Computed values

bare Ti(0001), O atom (bonded to 6 Ti of the surface) of reacted Mo(CO)6 (split into C4MoO4 (on Ti), C (on Ti), O (on Ti) and CO (on Ti)), coverage 0.84 per nm² / RPBE ΔSCF on r2SCAN+rVV10 geometries (remark: not checked against measurements; other products may be lower) / O 1s XPS chemical shift (work function of the adsorbate-free surface added) from O bound to C in gas-phase molybdenum hexacarbonyl -3.44 eV
β-Si3N4(0001) surface with 6.0 NH2 and 6.0 NH groups per nm², O atom (in a molecule with no bond to the surface; bonded to C and Si; accepting an H bond from N; one of 3 alike) of intact adsorbed SiPh(OMe)3, coverage 0.67 per nm² / PBEsol ΔSCF on r2SCAN+rVV10 geometries (remark: not checked against measurements) / core-level O 1s binding-energy shift (relative to O bonded to C and Si in gaseous SiPh(OMe)3) -0.78 eV
monoclinic HfO2(010) between TiN(001) electrodes with 3.7 more O per nm², O atom (bonded to 1 Si at 1.69 Å and 3 Hf at 2.22 to 2.46 Å; bonded to the added Si; 4.3 Å into the monoclinic HfO2(010) from the electrode's outer plane) at Si on Hf's site (3.6 Å into the monoclinic HfO2(010) from the electrode's outer plane) in a stack / r2SCAN ΔSCF (remark: atoms' shifts narrowly missed their lab check; one small model of the interface; includes a wider rearrangement of the stack; the shift's zero is unsure by a few tenths of an eV) / BE(O 1s) − mean BE(O 1s in defect-free monoclinic HfO2(010), 3–5.5 Å from the metal) 1.26 eV
amorphous In-Ga-Zn-O (In:Ga:Zn = 1:4:1), O atom (neighbours Ga at 1.83 Å (which has 4 O), Ga at 1.97 Å (5 O), In at 2.16 Å (5 O); 3.82 Å from the defect) at an O vacancy (charge 0; the missing O was bonded to 1 Ga and 2 Zn; nearest metals Zn at 1.5 Å, Ga at 1.7 Å, Zn at 1.9 Å, Ga at 3.2 Å and In at 3.6 Å) / LAK ΔSCF on r2SCAN geometries (remark: not checked against measurements; a learned potential made the glass; includes a lasting rearrangement of the glass) / O 1s core-level shift (CLS) from the mean O binding energy in the pristine film -0.22 eV
monoclinic HfO2, Ti-Sr pair (Ti_Hf–Sr_Hf), charge -2, atom: O with 1 Ti at 1.77 Å, 1 Hf at 2.12 Å and 1 Sr at 2.36 Å, 1.8 Å from the defect / PBEsol ΔSCF on r2SCAN geometries (remark: such values missed their lab check) / O 1s core-level shift relative to the same site in the perfect crystal -0.50 eV / O 1s binding energy minus its site-averaged value in the defect-free lattice -0.74 eV
hydroxylated (111) surface of bixbyite-type Y2O3 with a bridging OH coverage of 3.1 nm⁻², O atom (in CH3O3S; bonded to S, and to Y of the surface; one of 3 alike) of the adsorbed product of the step OH* + MeSO3H → O3SMe* + H2O, coverage 0.52 per nm² / r2SCAN ΔSCF on r2SCAN+rVV10 geometries (remark: not checked against measurements; the product may have lower forms) / core-level shift (CLS) of O 1s with respect to O bound to S in the free methanesulfonic acid molecule -1.68 eV / initial-state part of the O 1s shift (relative to O bonded to S in gaseous MeSO3H) -0.29 eV / final-state (screening) part of the O 1s shift (relative to O bonded to S in gaseous MeSO3H) -1.39 eV
amorphous In-Ga-Zn-O (In:Ga:Zn = 5:1:3), O atom (of a hydroxyl; neighbours Zn at 2.06 Å (which has 4 O), Zn at 2.09 Å (4 O), In at 2.27 Å (4 O); H at 0.987 Å; 0.99 Å from the defect) at an O vacancy holding two H (charge +2; as one H on metal and a hydroxyl; the missing O was bonded to 2 In, 1 Ga and 1 Zn; nearest metals In at 2.2 Å, Zn at 2.2 Å, In at 2.3 Å, Ga at 2.3 Å and In at 3.4 Å) / r2SCAN ΔSCF (remark: a learned potential made the glass; without the cell's charged background, about 0.2 eV higher per unit of positive charge) / O 1s core-level shift (CLS) from the mean O binding energy in the pristine film 1.61 eV
orthorhombic Si2N2O in Cmc2_1, No. 36, C-Al pair (C_N–Al_Si), charge 0, atom: O with 1 Si at 1.59 Å and 1 Al at 1.69 Å, 1.7 Å from the defect / HSE06 ΔSCF on r2SCAN geometries (remark: such values missed their lab check) / O 1s core-level binding energy shift from the defect-free crystal -1.07 eV
amorphous In-Zn oxide (In:Zn = 1:1), O atom (neighbours In at 2.07 Å (which has 4 O), In at 2.08 Å (5 O), In at 2.14 Å (6 O), In at 2.43 Å (6 O); 2.52 Å from the defect) at an O vacancy holding two H (charge 0; as two H on metals; the missing O was bonded to 2 In and 2 Zn; nearest metals Zn at 2.0 Å, In at 2.1 Å, Zn at 2.5 Å, In at 2.7 Å and In at 3.4 Å) / LAK ΔSCF on r2SCAN geometries (remark: not checked against measurements; a learned potential made the glass; the structure isn't a minimum in HSE06) / O 1s core-level shift (CLS) from the mean O binding energy in the pristine film -0.19 eV
amorphous Al2O3 with an amorphous ZrO2 overlayer, O atom (bonded to 4 Zr at 2.15 to 2.68 Å; 5.1 Å from the defect's centre; 5.1 Å into the amorphous ZrO2 from the other interface) at an O vacancy (charge 0; 5.6 Å into the amorphous ZrO2 from the interface) in a stack / r2SCAN ΔSCF on HSE06 geometries (remark: atoms' shifts narrowly missed their lab check; one small model of the interface) / XPS binding-energy shift of O 1s from the same atom's defect-free value -0.09 eV
Hf0.5Zr0.5O2/SiO2 on Si(001), O atom (bonded to 3 Zr at 2.04 to 2.48 Å and 1 Hf at 2.07 Å; 0.2 Å from the defect's centre; 2.7 Å into the amorphous Hf0.5Zr0.5O2 from the SiO2/Hf0.5Zr0.5O2 interface nearest the channel's lower face) at an O vacancy (charge +2; 2.8 Å into the amorphous Hf0.5Zr0.5O2 from the SiO2/Hf0.5Zr0.5O2 interface nearest the channel's lower face) in a stack / HSE06 ΔSCF (remark: atoms' shifts narrowly missed their lab check; one small model of the interface; atoms move off their sites; the defect has rebonded away from its first site; a final state kept from drawing electrons into an empty level; includes this model's interface dipole) / O 1s CLS vs. the average BE in the interior of the defect-free a-SiO2 layer atop the channel -0.53 eV
a-GaZnO (Ga:Zn = 2:1), O atom (neighbours Ga at 1.85 Å (which has 4 O), Zn at 1.87 Å (4 O), Zn at 1.95 Å (4 O); 3.83 Å from the defect) at an O vacancy with one H 4.1 Å away (charge -1; as H on metal; the missing O was bonded to 2 Ga and 1 Zn; the metals nearest to the vacant site are Zn at 1.3 Å, Ga at 1.4 Å, Ga at 2.5 Å, Ga at 3.3 Å and Ga at 3.7 Å) / LAK ΔSCF on r2SCAN geometries (remark: not checked against measurements; a learned potential made the glass; metals trap two of the electrons; includes a lasting rearrangement of the glass; without the cell's charged background, about 0.2 eV higher per unit of positive charge) / O 1s core-level shift (CLS) from the mean O binding energy in the pristine film -0.90 eV